[PBEsol+U] SnTiHf2O8 (P2) (remark: doubtful: it includes the strain energy of another functional's geometry): energy of mixing ΔE_mix (reference states: HfTiO4 and HfSnO4, both in space group P2/c) = 10.59 meV atom⁻¹